DFT results

Crystal & System & Theory & Remark & Theoretical thin-slab Eg including surface states prior to reaction [eV] & Energy of the slab's highest occupied state with respect to vacuum prior to reaction [eV] & Lowest unoccupied eigenvalue of the slab prior to the step (E_vac = 0) [eV] & Theoretical band gap Eg of the thin slab with surface states at the transition-state geometry [eV] & Theoretical post-reaction bandgap of the thin slab with surface states included and any volatile product desorbed [eV] & E_HOMO (slab, vs. vacuum, after reaction, any gas product removed) [eV] \\
\hline
OH-covered a-SiO₂ with 4.1 OH sites per nm² & reaction O-H* + O-BF2* → (O)2BF* + HF (later ligand exchange; following O-H* + BF3 → O-BF2* + HF; the grafted B is bonded to one O and one OH of the surface), periodic cell with a 1.45 nm² cross section & HSE06-D3(BJ)//r2SCAN+rVV10 & one patch of a glass that a learned potential made & 7.47 & -9.83 & -2.36 & 7.32 & 7.44 & -9.06 \\